According to DFT-r2SCAN, Pt2Rh3Ti4 (C2/m) has a plasma frequency of 2.89 eV, a √⟨v_F²⟩ of 2.93 ×10⁵ m/s, a resistivity–mean free path product (ρλ) of 19.4 ×10⁻¹⁶ Ω m², a plasma frequency along the direction where it is lowest of 2.17 eV, a largest principal plasma frequency of 3.66 eV and a product of resistivity and electron mean free path along the most favourable axis of 12.6 ×10⁻¹⁶ Ω m².